DFT results

Formula & Space group & Theory & Remark & Excess enthalpy over a mechanical mixture of I4/mmm W$_2$Mo$_3$ and I4/mmm Nb$_2$Mo$_3$ [meV/atom] \\
\hline
intermetallic NbW$_3$Mo$_6$ & Amm2 & r2SCAN+SOC & doubtful: it includes the strain energy of another functional's geometry & -9.043 \\